Simulation summary

interstitial Cl in amorphous In-Ga-Zn oxide (In:Ga:Zn = 10:1:1) (at a site where it rests at charge -1 as a chloride ion, with Cl bonded to In at 2.64 Å, In at 2.72 Å, In at 2.94 Å, Fermi level at the conduction band minimum, against ½Cl2) was studied in HSE (remark: a learned potential made the glass; not checked against measurements; one site in one model; includes a lasting rearrangement of the glass), where its charged-state formation energy (q = -1) equals -0.66 eV.
KNbO3 with the perovskite structure (film orientation: (111), biaxial strain: -2%, SG: R3m, axes: pseudocubic a ≤ b ≤ c, T: 0 K, single domain, constant strain) was studied in GGA-PBEsol (remark: the same calculation in r2SCAN+rVV10 missed its lab check; the cell is polar, so this may be a frozen ferroelectric's response), where its cross-plane relative permittivity ε_r from the D–E chord between ±1 MV/cm equals 43.6, its out-of-plane induced polarization at 1 MV/cm (stiffer sense) equals 3.38 μC/cm² and its out-of-plane energy storage density at 1 MV/cm (stiffer polarity) equals 1.63 J/cm³.
The O atom (of those within 4 Å) whose 1s level changes most at interstitial H (charge -1) in a-Ga2O3 was studied in LAK on r2SCAN geometries (remark: such values missed their lab check; a learned potential made the glass; some sites aren't minima in HSE06; some sites include a lasting rearrangement of the glass; most sites probably have a lower form), where its absolute value of C_Q(¹⁷O), averaged over 33 sites equals 4.41 MHz, its smallest absolute ¹⁷O NQCC (C_Q) of 33 oxygen sites equals 2.02 MHz, its ¹⁷O C_Q magnitude (max of 33 sites) equals 6.10 MHz and its 1σ spread in the magnitude of C_Q(¹⁷O) across 33 sites equals 0.99 MHz.
Within DD-RSH-CAM, a Mo interstitial in MgZn3Se4 [P-43m] (ordered alloy) is found to have a nearest-neighbor Mo-Se distance (charge state +3) of 2.68 angstrom, a nearest-neighbor Mo-Se distance (charge state +2) of 2.70 angstrom, a nearest-neighbor Mo-Zn distance (charge state +1) of 2.64 angstrom and a nearest-neighbor Mo-Zn distance (charge state 0) of 2.61 angstrom.
Within HSE06-D3(BJ)//r2SCAN+rVV10, the reaction CH2CH(CH3)2* → H* + CH2C(CH3)2(g) (β-hydride elimination; the group's β H atom goes to a surface Ge atom that is two bonds from its site) at the two atoms of one dimer (Ge-CH2CH(CH3)2 and Ge-H) on Ge-capped Si(001)-(2×1) surface, otherwise clean (simulation cell of area 2.36 nm²) (remark: not checked against measurements; a state with two lone dangling bonds may have a lower, spin-polarized form) is found to have a reaction energy ΔE with the products at infinite separation of 1.94 eV, an energy change to the adsorbed products, before desorption of 0.92 eV and an energy cost of releasing the product molecule from the surface into the gas phase of 1.02 eV.
Within r2SCAN+rVV10//rev-vdW-DF2, the reaction CH2CHCH2* + O* → CH2CHCH* + OH* on Ir(100) (remark: not checked against measurements) is found to have a reaction energy with each species adsorbed separately of -0.58 eV.
Within r²SCAN, O interstitial near the SiO2–Si(110) interface (1.7 Å into the Si from interface 1, bonded to 2 Si at charge 0 and to 2 Si at charge -2, E_F at the Si VBM, vs. O2 molecules) (remark: one site in one model; the defect moves or rebonds away from this site; not checked against measurements) is found to have a ΔH_f (q = 0) of -3.40 eV.
the clean InP(110) surface after uptake of 24.5 O atoms/nm² (cell area 1.47 nm²) was studied in r2SCAN+rVV10 (remark: a rebuilt layer, which a real surface needn't reach; from a provisional projection), where its avg. ICOHP (In–P back bonds, intact), before modification, surface In binding 1 added O equals -4.36 eV and its ICOHP_avg,after of retained In–P back bonds for surface In coordinated by 1 added O equals -4.53 eV.
Within harmonic transition-state theory on rev-vdW-DF2, the reaction cyclo[C(CH2)CCHCHCH]* → cyclo[C(CH)CCHCHCH]* + H* on Si-terminated PtSi(011) (axes b < a < c) precovered with 15.8 Si per nm² (A = 1.58 nm²) (remark: this method missed its lab check on clean surfaces' barriers; the surface itself rearranges; the layer rearranges into a higher form than its reference, and a lower one may exist; the search may have missed a lower arrangement of the layer) is found to have a log10 of the forward rate coefficient in s⁻¹ at 200 °C of -0.5, a log10 of the forward rate coefficient in s⁻¹ at 300 °C of 1.9 and a log10 of the forward rate coefficient in s⁻¹ at 400 °C of 3.6.
self-trapped holes (a peroxide at charge +2) in amorphous Ga-Zn oxide (Ga:Zn = 1:5) (at most a few Å from an O site at E_VBM, starting coordination 1 × Ga (r = 1.89 Å) + 3 × Zn (r = 2.02, 2.08, 2.16 Å)) was studied in HISS (remark: a learned potential made the glass; not checked against measurements, and a related check on crystals missed; a single hole may be bound too weakly; one site in one model; includes a lasting rearrangement of the glass; a lower form of another sort isn't counted), where its (2+/+) defect level below the bottom of the conduction band equals 0.87 eV, its (+/0) defect level below the bottom of the conduction band equals 2.79 eV, its (2+/+) defect level above the top of the valence band equals 2.59 eV and its (+/0) defect level above the top of the valence band equals 0.67 eV.
Within r2SCAN+rVV10, a superlattice of alternating (111) layers of perovskite SrZrO3 and BaZrO3 (3/1 cation-layer period, stress-free, P21 symmetry) (remark: not checked against measurements) is found to have a mean bond distance around Sr of 2.710 angstrom, a shortest Sr bond length of 2.526 angstrom, an effective coordination number of Sr of 8.2, a maximum Sr displacement from the ideal position of 0.17 angstrom, a mean bond distance around Ba of 2.858 angstrom and a shortest Ba bond length of 2.662 angstrom.
Within PBE0-D3(BJ)/SMD//B3LYP-D4, the formation of CH3COOH and Si(OH)4 from Si(OH)3(OC(O)(CH3)) and H2O in aqueous solution (1 molar in pure water, molecules treated as undissociated, explicit solvent omitted) (remark: checked against only a few measurements) is found to have a free energy of reaction ΔG_r (T = 25 °C) of -24.9 kJ/mol.
interstitial H in amorphous Ga-Zn oxide (Ga:Zn = 1:1) (162-atom sample no. 1) was studied in DD-PBE0 + transition-state theory with r2SCAN prefactors (remark: a learned potential made the glass; the activation energy is too high, to judge by measurements), where its log10 D_0 (cm²/s), q = +1, 100–400 °C equals -0.5.
sodium-doped tetragonal Hf0.5Zr0.5O2 (space group P42/nmc) with Na on 6.25% of its cation sites and compensating vacancies on 4.69% of its O sites (σ = 0, single SQS configuration, Hf15Zr15Na2O61) was studied in HSE (remark: the same calculation in r2SCAN+rVV10 missed its lab check; the tetragonal cell is distorted, and is tetragonal only on average; linear only in small fields), where its ε_r^S (static, mean) equals 28.0, its smallest eigenvalue of the static ε_r tensor at zero strain change equals 26.3, its intermediate principal static dielectric constant at constant strain equals 27.7 and its highest principal static k value at fixed strain equals 30.0.
Within TASK on r2SCAN geometries, GaP (F-43m) with Zn on 3.12% of the Ga sites (7.7×10²⁰ cm⁻³) (periodic array of neutral dopants, at the undoped r2SCAN lattice, no spin-orbit coupling) (remark: not checked against measurements) is found to have an impurity potential seen by holes 0.27 eV from E_V at a crystal momentum transfer of 0.58 Å⁻¹ (rms matrix element × V_cell) of 51 eV Å³.
Within ωB97M-V/C-PCM//B3LYP-D4, the aqueous H2O2 etch step on an oxidized W nitride surface (cluster WO2(OH)-NHWO2OH, W-N bond broken, O-O bond kept) (1 M etchant, 3 more waters treated explicitly, bond from the metal to the incoming group forms first) (remark: this method missed its lab check; includes the metal's uptake of water; the metal may hold too few waters; forms with a further bridge, which can be much lower, were left out) is found to have a G_rel of the reactant complex (RC) at 25 °C, with the infinitely separated reactants set to zero of -51.7 kJ/mol, a G_rel of the 1st TS (forming W–O bond, 25 °C, zero at separated reactants) of -60.0 kJ/mol, a relative Gibbs energy ΔG of the intermediate (bond uncleaved, incoming non-water group bound to the metal, 25 °C, separated reactants as zero) of -72.5 kJ/mol, a ΔG(isolated reactants → transition state 2) for cleavage of the W–N bond at 25 °C of -37.5 kJ/mol and a Gibbs free energy change from the separated reactants to the product complex at 25 °C of -139.1 kJ/mol.